Experimentally, Al2Cu (Al2Cu type, I4/mcm) has a band gap of 0 eV (a metal, no gap). At the optB88-vdW level, Al₂Cu [#164] shows a computed energy gap of 0.00 eV.
According to revPBE, a (101̄0) slab of Ru (~7 Å thick) has a computed energy gap of 0.00 eV.
At the DFT-PBE level, Ag3NbO4 [C2/c] shows a computed energy gap of 0.97 eV.
When bulk KI (rocksalt, Fm-3m) is measured, the band gap is 6.0 eV. According to DFT-PBE, B2 KI (110) (15.4 Å thick) has a computed energy gap of 3.05 eV.